Y5Ga3 (P63/mcm): calculated and measured properties

### Lattice constant a
| source | value | notes |
|---|---|---|
| DFT (r2SCAN) | 8.61 Å | calculated |
| expt. | 8.567 Å | Si3Mn5 type |

### Lattice constant c
| source | value | notes |
|---|---|---|
| DFT (r2SCAN) | 6.578 Å | calculated |
| expt. | 6.468 Å | Si3Mn5 type |